DFT results

We ran r²SCAN on lanthanum on the silicon site near the interface of a-La2O3 on a-SiO2 (d = 0.6 Å from interface 1 into a-SiO2, local coordination 4 × O) (remark: one site in one model; shallow levels aren't counted) and found that its stable defect charge from VBM to CBM of amorphous La2O3 is -1 e.